Simulation summary

Crystal	System	Method	q_IAO(central Si) [e]	IAO charge on the leaving H [e]
third transition state in the aqueous cleavage of the Si-H bond of SiH(CH3)2-H (a cluster model of hydrogen-rich SiC or SiCO) by F⁻	3 further explicit waters, etchant at 1 mol/L, associative path; at this point: H transfer	ωB97M-V/SMD//B3LYP-D4	1.48	-0.48